When Sc2Au2Zn15 (R-3m) is calculated with DFT-r2SCAN, the Sc 3d partial density of states at the Fermi level per eV per Sc atom is 1.24, the Au 5d partial density of states at the Fermi level per eV per Au atom is 0.054 and the Zn 3d partial density of states at the Fermi level per eV per Zn atom is 0.008. When CaPd2P2 (I4/mmm) is calculated with DFT-r2SCAN, the Ca 3d partial density of states at the Fermi level per eV per Ca atom is 0.21, the Pd 4d partial density of states at the Fermi level per eV per Pd atom is 0.32 and the P 3p partial density of states at the Fermi level per eV per P atom is 0.34.